First-principles data

Task: estimate the HSE06 ΔSCF on r2SCAN+rVV10 geometries result for a surface Zr atom (bonded to 6 O, and to N of the adsorbate; 0.8 Å below the adsorbate-free surface's top heavy atom; one of 2 alike) beside intact adsorbed Hf(NEtMe)4 on bare monoclinic ZrO2(-111) (coverage 0.75 per nm²) (remark: its lab check passed, but had no case like this; less sure for a transition metal in a compound).
Answer: ΔE<sub>B</sub>(Zr 3d5/2) relative to the substrate line -0.30 eV